First-principles data

trigonal AlB2N3 (space group P3m1, trigonal), external pressure of 3 GPa | rev-vdW-DF2 | density of states within about 0.4 eV of the Fermi energy 0.284 states/eV per atom
Nb3P (space group I-42m) | WC (remark: doubtful: the average over energy may be far from the value at the Fermi level itself, and can even change the other way) | density of states within about 0.4 eV of the Fermi energy 0.837 states/eV per atom
CoAg3Cu2Sn6 (space group P-3m1), +1% uniaxial strain along [11-20] | DFT-PBEsol | density of states within about 0.4 eV of the Fermi energy 0.458 states/eV per atom | elastic strain energy 0.264 meV/atom | longitudinal stress in uniaxial tension (+) or compression (−) 0.489 GPa
trigonal HfZrTi2W8 (space group P3m1, trigonal), -2.4% (0001) biaxial strain | DFT (LDA) | density of states within about 0.4 eV of the Fermi energy 0.626 states/eV per atom
orthorhombic Mo3ReS8 (space group Pmm2, orthorhombic), ε_[100] = +1%, uniaxial | optB88-vdW | density of states within about 0.4 eV of the Fermi energy 0.249 states/eV per atom
TiTe2, freestanding sheet | DFT-PBE | density of states within about 0.4 eV of the Fermi energy 0.489 states/eV per atom
orthorhombic Ta5B6 (space group Cmmm, orthorhombic) | DFT-r2SCAN | density of states within about 0.4 eV of the Fermi energy 0.238 states/eV per atom
trigonal PbSi2 (space group P3m1, trigonal) | DFT (LDA) | density of states within about 0.4 eV of the Fermi energy 0.137 states/eV per atom
Ba2Ni5Ge4 (space group C2/m), +1.6% biaxial strain in the (010) plane | rev-vdW-DF2 | density of states within about 0.4 eV of the Fermi energy 0.601 states/eV per atom
tetragonal Cu15Al4 (space group P4/mmm, tetragonal), (001) plane strained biaxially by +4.5%, remaining dimensions unchanged | DFT (LDA) | density of states within about 0.4 eV of the Fermi energy 0.316 states/eV per atom | elastic strain energy 45.47 meV/atom | mean in-plane normal stress in the tension-positive convention 12.15 GPa
monoclinic TiHfCN (space group Pm, monoclinic), ε_[001] = +1.6%, uniaxial | DFT (LDA) | density of states within about 0.4 eV of the Fermi energy 0.306 states/eV per atom
orthorhombic CuInSiO4 (space group I2_12_12_1, orthorhombic) | DFT (LDA) (remark: doubtful: it relaxed to a cell whose proportions differ from the given one's by over 8%) | density of states within about 0.4 eV of the Fermi energy 0.346 states/eV per atom
orthorhombic TiNb3O8 (space group Immm, orthorhombic) | r²SCAN+rVV10 | density of states within about 0.4 eV of the Fermi energy 0.351 states/eV per atom
monoclinic Ru2PtNiGe4 (space group Pm, monoclinic), ε_[100] = +2%, uniaxial | AM05 | density of states within about 0.4 eV of the Fermi energy 0.436 states/eV per atom
modified-fluorite RuO2, external pressure of 3 GPa | DFT-PBE | density of states within about 0.4 eV of the Fermi energy 0.523 states/eV per atom | ΔH relative to the rutile-type structure 55.25 meV/atom
tetragonal CuFe2Co2Ni7 (space group P-4m2, tetragonal), shear strain of +3.38% between the [110] and [001] directions | PW91 | density of states within about 0.4 eV of the Fermi energy 0.965 states/eV per atom | spin polarization around the Fermi energy -54.99 % | largest atomic spin magnetic moment 2.659 μB
Hf2Ta3V2C7 (space group R3m), +2.4% biaxial strain in the (0001) plane | optB88-vdW | density of states within about 0.4 eV of the Fermi energy 0.350 states/eV per atom
cubic ZnSb2 (space group Pa-3, cubic) | DFT-PBEsol | density of states within about 0.4 eV of the Fermi energy 0.504 states/eV per atom
rhombohedral ordered Ta0.75Nb0.25Co2 (space group R3m, rhombohedral), FM ordering | DFT-PBE | density of states within about 0.4 eV of the Fermi energy 1.486 states/eV per atom | spin polarization around the Fermi energy -10.02 % | largest atomic spin magnetic moment 0.334 μB
orthorhombic Ir3VO8 (space group Cmmm, orthorhombic) | vdW-DF-C09 | density of states within about 0.4 eV of the Fermi energy 0.460 states/eV per atom | spin polarization around the Fermi energy 18.96 % | largest atomic spin magnetic moment 0.724 μB
hexagonal ZrCo6Ge6 (space group P6/mmm, hexagonal), +3% (0001) biaxial strain | DFT (LDA) | density of states within about 0.4 eV of the Fermi energy 0.762 states/eV per atom | elastic strain energy 24.14 meV/atom | mean in-plane normal stress in the tension-positive convention 9.560 GPa
Ag6TeSe5 (space group P3m1), +1.5% uniaxial strain along [0001] | DFT-PBEsol | density of states within about 0.4 eV of the Fermi energy 0.336 states/eV per atom | elastic strain energy 1.091 meV/atom | longitudinal stress in uniaxial tension (+) or compression (−) 1.014 GPa
orthorhombic VFe6Co5 (space group Cmmm, orthorhombic), shear strain of +2.25% between the [100] and [010] directions | DFT-PBE (remark: doubtful) | density of states within about 0.4 eV of the Fermi energy 0.790 states/eV per atom | spin polarization around the Fermi energy -43.69 % | largest atomic spin magnetic moment 2.793 μB | elastic strain energy 2.170 meV/atom | shear stress σ_s 2.707 GPa
orthorhombic WFe (space group Cmmm, orthorhombic), ε_[001] = +2%, uniaxial | WC | density of states within about 0.4 eV of the Fermi energy 0.791 states/eV per atom | largest atomic spin magnetic moment 1.927 μB
Eu4Ag3InAs4 (space group P-6m2) | RPBE (remark: doubtful) | density of states within about 0.4 eV of the Fermi energy 0.286 states/eV per atom | spin polarization around the Fermi energy 20.62 %
monoclinic WVO4 (space group P2_1/c, monoclinic) | DFT-PBE | density of states within about 0.4 eV of the Fermi energy 0.551 states/eV per atom | spin polarization around the Fermi energy 28.07 % | largest atomic spin magnetic moment 1.830 μB
La2NiIn5Ga5 (space group I-4m2), +1.6% biaxial strain in the (001) plane | optB86b-vdW | density of states within about 0.4 eV of the Fermi energy 0.390 states/eV per atom
monoclinic HfZrTi2Se8 (space group P2/m, monoclinic) | DFT (LDA) | density of states within about 0.4 eV of the Fermi energy 0.262 states/eV per atom
hexagonal Zr10Al3As3 (space group P-62m, hexagonal) | DFT-PBEsol | density of states within about 0.4 eV of the Fermi energy 0.587 states/eV per atom
monoclinic Li3V2SbO6 (space group C2/m, monoclinic) | DFT-r2SCAN (remark: doubtful) | density of states within about 0.4 eV of the Fermi energy 0.310 states/eV per atom | spin polarization around the Fermi energy 100 %
orthorhombic NbWMo2S8 (space group Pmm2, orthorhombic), ε_[100] = +1.6%, uniaxial | rev-vdW-DF2 | density of states within about 0.4 eV of the Fermi energy 0.298 states/eV per atom | elastic strain energy 2.622 meV/atom | longitudinal stress in uniaxial tension (+) or compression (−) 3.041 GPa
trigonal HfTi3Nb2N6 (space group P3m1, trigonal), external pressure of 4 GPa | DFT-r2SCAN | density of states within about 0.4 eV of the Fermi energy 0.408 states/eV per atom